Calculated properties

- one Na atom on free-standing graphene with a hexavacancy (one ring removed): HSE06+rVV10 on r2SCAN+rVV10 geometries (remark: the same calculation in r2SCAN+rVV10 missed its lab check) binding energy (at its deepest site, against the free atom, positive if bound) 3.13 eV, energy relative to an adatom on the pristine sheet (at its deepest site) -2.33 eV
- one W atom on free-standing monolayer 1H-WS2 with one W vacancy: HSE06+rVV10 on r2SCAN+rVV10 geometries (remark: the same calculation in r2SCAN+rVV10 missed its lab check) binding energy (at its deepest site, against the free atom, positive if bound) 16.03 eV, energy relative to an adatom on the pristine sheet (at its deepest site) -14.68 eV
- copper (Fm-3m, #225), interstitial N paired with F substituting for Cu, 108-site supercell, 3.46 Å apart, sharing 1 host neighbour, N beside 6 Cu: PBEsol on rescaled r2SCAN geometries (remark: not checked against measurements) binding energy (positive if they attract) 0.022 eV
- one Ag atom on suspended single-layer h-BN with a 21.8° tilt GB made of 5-7 rings, N-N bonded: RPBE on r2SCAN+rVV10 geometries (remark: the same calculation in r2SCAN+rVV10 missed its lab check) binding energy (at its deepest site, against the free atom, positive if bound) -0.21 eV, energy relative to the free atom (at the transition state for passing through) 5.07 eV, energy relative to an adatom on the pristine sheet (at its deepest site) -0.02 eV, energy relative to an adatom on the pristine sheet (at the transition state for passing through) 4.84 eV
- Rh (Fm-3m), N-O pair (interstitial N and interstitial O), 108-site supercell: r2SCAN meta-GGA (remark: not checked against measurements) binding energy (of the most stable configuration found, positive if they attract) 0.213 eV
- one Na atom on free-standing monolayer 1T-PtS2 with two S vacancies, one in each face and as close as they can be: HSE06+rVV10 on r2SCAN+rVV10 geometries (remark: the same calculation in r2SCAN+rVV10 missed its lab check; the empty opening is metastable) binding energy (at its deepest site, against the free atom, positive if bound) 2.99 eV, energy relative to the free atom (at the transition state for passing through) -0.53 eV, energy relative to an adatom on the pristine sheet (at its deepest site) -1.24 eV, energy relative to an adatom on the pristine sheet (at the transition state for passing through) 1.22 eV
- one Mg atom on free-standing pristine monolayer 1T-ZrS2: HSE06+rVV10 on r2SCAN+rVV10 geometries (remark: the same calculation in r2SCAN+rVV10 missed its lab check; may not be converged) binding energy (at its deepest site, against the free atom, positive if bound) 1.65 eV, energy relative to the free atom (at the transition state for passing through) 1.93 eV
- one W atom on free-standing graphene with a divacancy whose 4 rim atoms each carry one H: RPBE on r2SCAN+rVV10 geometries (remark: the same calculation in r2SCAN+rVV10 missed its lab check; a lower state that displaces an atom of the sheet isn't counted) binding energy (at its deepest site, against the free atom, positive if bound) 0.32 eV, energy relative to an adatom on the pristine sheet (at its deepest site) -0.27 eV
- one Co atom on free-standing pristine graphene, at 6% biaxial tension: RPBE on r2SCAN+rVV10 geometries (remark: the same calculation in r2SCAN+rVV10 missed its lab check) binding energy (at its deepest site, against the free atom, positive if bound) 1.05 eV, energy relative to the free atom (at the transition state for passing through) 1.95 eV
- one Al atom on free-standing monolayer h-BN with a four-atom hole (one B and its three neighbours): rev-vdW-DF2 on r2SCAN+rVV10 geometries (remark: the same calculation in r2SCAN+rVV10 missed its lab check) binding energy (at its deepest site, against the free atom, positive if bound) 1.29 eV, energy relative to the free atom (at the transition state for passing through) 0.73 eV, energy relative to an adatom on the pristine sheet (at its deepest site) -0.97 eV, energy relative to an adatom on the pristine sheet (at the transition state for passing through) 1.05 eV
- isolated Mn atom on suspended single-layer h-BN containing a V_B, strained 2% biaxially in tension: HSE06+rVV10 on r2SCAN+rVV10 geometries (remark: the same calculation in r2SCAN+rVV10 missed its lab check) binding energy (at its deepest site, against the free atom, positive if bound) 7.80 eV, energy relative to the free atom (at the transition state for passing through) -7.38 eV
- one Ag atom adsorbed on 4% biaxially tensile-strained free-standing pristine graphene: HSE06+rVV10 on r2SCAN+rVV10 geometries (remark: the same calculation in r2SCAN+rVV10 missed its lab check) binding energy (at its deepest site, against the free atom, positive if bound) 0.18 eV, energy relative to the free atom (at the transition state for passing through) 10.11 eV
- one Sr atom on free-standing graphene with a hexavacancy (one ring removed): HSE06+rVV10 on r2SCAN+rVV10 geometries (remark: the same calculation in r2SCAN+rVV10 missed its lab check) binding energy (at its deepest site, against the free atom, positive if bound) 6.44 eV, energy relative to an adatom on the pristine sheet (at its deepest site) -5.42 eV
- one tungsten atom on free-standing monolayer 1H-MoTe2 with oxygen in place of one tellurium of the upper face: r2SCAN+rVV10 (remark: this method missed its lab check) binding energy (at its deepest site, against the free atom, positive if bound) 5.73 eV, energy relative to bulk W (at its deepest site) 2.63 eV, energy relative to an adatom on the pristine sheet (at its deepest site) -4.08 eV
- isolated Ir atom on suspended single-layer h-BN containing a V_B, strained 4% biaxially in tension: rev-vdW-DF2 on r2SCAN+rVV10 geometries (remark: the same calculation in r2SCAN+rVV10 missed its lab check) binding energy (at its deepest site, against the free atom, positive if bound) 9.85 eV, energy relative to the free atom (at the transition state for passing through) -8.76 eV, energy relative to an adatom on the pristine sheet (at its deepest site) -8.28 eV, energy relative to an adatom on the pristine sheet (at the transition state for passing through) -7.18 eV
- single Pd atom on suspended single-layer 1H-WSe2 with one V_Se in the top face: rev-vdW-DF2 on r2SCAN+rVV10 geometries (remark: the same calculation in r2SCAN+rVV10 missed its lab check) binding energy (at its deepest site, against the free atom, positive if bound) 4.28 eV, energy relative to the free atom (at the transition state for passing through) 0.82 eV, energy relative to an adatom on the pristine sheet (at its deepest site) -2.32 eV, energy relative to an adatom on the pristine sheet (at the transition state for passing through) 2.78 eV
- single Zn adatom on suspended monolayer 1H (trigonal prismatic) MoS2 with one Mo site occupied by Nb: rev-vdW-DF2 on r2SCAN+rVV10 geometries (remark: the same calculation in r2SCAN+rVV10 missed its lab check) binding energy (at its deepest site, against the free atom, positive if bound) 0.52 eV, energy relative to the free atom (at the transition state for passing through) 4.73 eV, energy relative to an adatom on the pristine sheet (at its deepest site) -0.36 eV, energy relative to an adatom on the pristine sheet (at the transition state for passing through) 4.89 eV
- one Hf atom on free-standing graphene with a divacancy whose 4 rim atoms each carry one H: RPBE on r2SCAN+rVV10 geometries (remark: the same calculation in r2SCAN+rVV10 missed its lab check; a lower state that displaces an atom of the sheet isn't counted) binding energy (at its deepest site, against the free atom, positive if bound) 2.85 eV, energy relative to an adatom on the pristine sheet (at its deepest site) -1.96 eV
- isolated Co atom on suspended defect-free single-layer 2H-WSe2, strained 4% biaxially in tension: rev-vdW-DF2 on r2SCAN+rVV10 geometries (remark: the same calculation in r2SCAN+rVV10 missed its lab check) binding energy (at its deepest site, against the free atom, positive if bound) 3.01 eV, energy relative to the free atom (at the transition state for passing through) -1.95 eV
- single Li atom on freestanding graphene with a double vacancy: rev-vdW-DF2 on r2SCAN+rVV10 geometries (remark: the same calculation in r2SCAN+rVV10 missed its lab check) binding energy (at its deepest site, against the free atom, positive if bound) 2.30 eV, energy relative to the free atom (at the transition state for passing through) -0.88 eV, energy relative to an adatom on the pristine sheet (at its deepest site) -0.99 eV, energy relative to an adatom on the pristine sheet (at the transition state for passing through) 0.43 eV
- 1T-PtS2 monolayer, free-standing, with adjacent upper-face and lower-face S vacancies at minimum separation and one Ir atom: rev-vdW-DF2 on r2SCAN+rVV10 geometries (remark: the same calculation in r2SCAN+rVV10 missed its lab check; the empty opening is metastable; a lower state that displaces an atom of the sheet isn't counted) binding energy (at its deepest site, against the free atom, positive if bound) 5.48 eV, energy relative to an adatom on the pristine sheet (at its deepest site) -1.57 eV
- single Ca atom on free-standing monolayer 1H-MoS2 with a V_MoS6 vacancy complex (one Mo and its six S neighbours missing): r2SCAN+rVV10 (remark: this method missed its lab check; the empty opening is metastable) binding energy (at its deepest site, against the free atom, positive if bound) 5.59 eV, energy relative to the free atom (at the transition state for passing through) -4.78 eV, energy relative to bulk Ca (at its deepest site) -3.36 eV, energy relative to bulk Ca (at the transition state for passing through) -2.54 eV, energy relative to an adatom on the pristine sheet (at its deepest site) -3.83 eV, energy relative to an adatom on the pristine sheet (at the transition state for passing through) -3.02 eV
- single Cr atom on free-standing monolayer 1H-WS2 with a V_WS3 vacancy complex (one W and three neighbouring S, cut from the upper face): rev-vdW-DF2 on r2SCAN+rVV10 geometries (remark: the same calculation in r2SCAN+rVV10 missed its lab check) binding energy (at its deepest site, against the free atom, positive if bound) 5.09 eV, energy relative to the free atom (at the transition state for passing through) -4.85 eV, energy relative to an adatom on the pristine sheet (at its deepest site) -4.01 eV, energy relative to an adatom on the pristine sheet (at the transition state for passing through) -3.77 eV
- one Pt atom on free-standing monolayer 1H-WSe2 with two Se vacancies, one in each face and as close as they can be: HSE06+rVV10 on r2SCAN+rVV10 geometries (remark: the same calculation in r2SCAN+rVV10 missed its lab check) binding energy (at its deepest site, against the free atom, positive if bound) 5.43 eV, energy relative to an adatom on the pristine sheet (at its deepest site) -2.85 eV
- one Co atom on free-standing pristine monolayer 1T-SnS2: rev-vdW-DF2 on r2SCAN+rVV10 geometries (remark: the same calculation in r2SCAN+rVV10 missed its lab check) binding energy (at its deepest site, against the free atom, positive if bound) 4.48 eV, energy relative to the free atom (at the transition state for passing through) -2.42 eV
- one Y atom on free-standing monolayer 1H-MoS2 with O substituting both S atoms of one column: RPBE on r2SCAN+rVV10 geometries (remark: the same calculation in r2SCAN+rVV10 missed its lab check) binding energy (at its deepest site, against the free atom, positive if bound) 2.81 eV, energy relative to the free atom (at the transition state for passing through) 1.61 eV, energy relative to an adatom on the pristine sheet (at its deepest site) -1.02 eV, energy relative to an adatom on the pristine sheet (at the transition state for passing through) 3.41 eV
- one cobalt atom on free-standing monolayer 1H-MoTe2 with oxygen in place of one tellurium of the upper face: RPBE on r2SCAN+rVV10 geometries (remark: the same calculation in r2SCAN+rVV10 missed its lab check) binding energy (at its deepest site, against the free atom, positive if bound) 2.32 eV, energy relative to the free atom (at the transition state for passing through) -1.36 eV, energy relative to an adatom on the pristine sheet (at its deepest site) -0.69 eV, energy relative to an adatom on the pristine sheet (at the transition state for passing through) 0.27 eV
- one potassium atom on a free-standing, defect-free graphene sheet: rev-vdW-DF2 on r2SCAN+rVV10 geometries (remark: the same calculation in r2SCAN+rVV10 missed its lab check) binding energy (at its deepest site, against the free atom, positive if bound) 1.25 eV, energy relative to the free atom (at the transition state for passing through) 14.34 eV
- one Ir atom on free-standing monolayer 1T-PtSe2 with one Pt vacancy: HSE06+rVV10 on r2SCAN+rVV10 geometries (remark: the same calculation in r2SCAN+rVV10 missed its lab check; a much deeper state that heals the lattice may be missing; a lower state that displaces an atom of the sheet isn't counted) binding energy (at its deepest site, against the free atom, positive if bound) 7.75 eV, energy relative to an adatom on the pristine sheet (at its deepest site) -4.36 eV
- single Pb atom on free-standing monolayer 1H-MoS2 with a V_MoS6 vacancy complex (one Mo and its six S neighbours missing): r2SCAN+rVV10 (remark: this method missed its lab check; the empty opening is metastable) binding energy (at its deepest site, against the free atom, positive if bound) 6.85 eV, energy relative to bulk Pb (at its deepest site) -3.75 eV, energy relative to an adatom on the pristine sheet (at its deepest site) -5.74 eV
- Au adatom on suspended graphene with a V4 vacancy (a C atom plus its three nearest neighbours): rev-vdW-DF2 on r2SCAN+rVV10 geometries (remark: the same calculation in r2SCAN+rVV10 missed its lab check) binding energy (at its deepest site, against the free atom, positive if bound) 1.26 eV, energy relative to an adatom on the pristine sheet (at its deepest site) -0.88 eV
- one Mo atom on free-standing monolayer 1H-MoSe2 with one Mo vacancy: HSE06+rVV10 on r2SCAN+rVV10 geometries (remark: the same calculation in r2SCAN+rVV10 missed its lab check) binding energy (at its deepest site, against the free atom, positive if bound) 12.60 eV, energy relative to the free atom (at the transition state for passing through) -4.60 eV, energy relative to an adatom on the pristine sheet (at its deepest site) -11.59 eV, energy relative to an adatom on the pristine sheet (at the transition state for passing through) -3.59 eV